Calculated properties

DFT (r2SCAN) run on Ba5Ga5Sn (space group P-6m2), after r2SCAN structural relaxation finished: mean Fermi velocity = 4.86 ×10⁵ m/s
hybrid DFT (HSE06) run on SrAu2Si2 (space group I4/mmm), after r2SCAN structural relaxation finished: mean Fermi velocity = 10.4 ×10⁵ m/s
LAK run on Ti2Rh6B (space group Fm-3m), after r2SCAN structural relaxation finished: mean Fermi velocity = 4.66 ×10⁵ m/s
DFT (r2SCAN) run on Na3B20 (space group Cmmm), at the r2SCAN equilibrium geometry, lattice constants ordered c < a < b finished: mean Fermi velocity = 6.86 ×10⁵ m/s
r2SCAN + SOC run on ScRe2O6 (space group P21/c), crystal structure from r²SCAN, cell edges b, c, a in order of increasing length finished: mean Fermi velocity = 2.36 ×10⁵ m/s
DFT (PBEsol) run on Ta2Se8I (space group I422), after r2SCAN structural relaxation (remark: without dispersion, so weakly bound layers or chains may lie too far apart) finished: mean Fermi velocity = 4.90 ×10⁵ m/s
DFT (r2SCAN) run on ScCd3 (space group P63/mmc), r2SCAN structure finished: mean Fermi velocity = 5.88 ×10⁵ m/s
LAK run on Pd5HgP (space group P4/mmm), after r2SCAN structural relaxation finished: mean Fermi velocity = 6.73 ×10⁵ m/s